Calculations on tetragonal Os5Sn2Si (space group I4/mmm, tetragonal) with HSE06 hybrid DFT yield a density of electronic states g(E) within roughly 0.4 eV on either side of the Fermi level of 0.509 states/eV per atom. Calculations on tetragonal ZrNbMn2 (space group I4_1/amd, tetragonal) (spin polarization neglected) with BEEF-vdW yield a density of electronic states g(E) within roughly 0.4 eV on either side of the Fermi level of 0.886 states/eV per atom. With HSE06 hybrid DFT, we obtain for monoclinic Ba4Sn3Ge9 (space group Cm, monoclinic) (ε = +1.6% along [001], all other strain components zero) a density of electronic states g(E) within roughly 0.4 eV on either side of the Fermi level of 0.347 states/eV per atom, an energy relative to the unstrained structure of 1.637 meV/atom and a uniaxial stress (tension positive) of 1.169 GPa. With r2SCAN meta-GGA, we obtain for rhombohedral Mn4Co8Pb3Si (space group R-3m, rhombohedral) a density of electronic states g(E) within roughly 0.4 eV on either side of the Fermi level of 0.551 states/eV per atom, a spin polarization around the Fermi energy of -0.47 % and a largest atomic spin magnetic moment of 3.575 μB. Calculations on rhombohedral Ni2TeSe3 (space group R-3m, rhombohedral) with rev-vdW-DF2 yield a density of electronic states g(E) within roughly 0.4 eV on either side of the Fermi level of 0.588 states/eV per atom. Calculations on trigonal CuPdAu7 (space group P-31c, trigonal) with WC yield a density of electronic states g(E) within roughly 0.4 eV on either side of the Fermi level of 0.340 states/eV per atom. Calculations on monoclinic Sn2CdO3 (space group P2_1/m, monoclinic) (with the lattice vectors of Sn2ZnO3) with vdW-DF-C09 yield a density of electronic states g(E) within roughly 0.4 eV on either side of the Fermi level of 0.169 states/eV per atom. With HSE06 hybrid DFT, we obtain for trigonal Co3Ag6Sn2Bi (space group P3m1, trigonal) a density of electronic states g(E) within roughly 0.4 eV on either side of the Fermi level of 0.286 states/eV per atom, a spin polarization around the Fermi energy of -8.01 % and a largest atomic spin magnetic moment of 2.064 μB.